With SevenNet-0 (machine-learned potential), we obtain for 2H-GaP (under +2.25% shear between [1$\bar{1}$00] and [11$\bar{2}$0]) an E$_{strain}$ of 0.946 meV/atom and a σ$_{shear}$ of 0.651 GPa.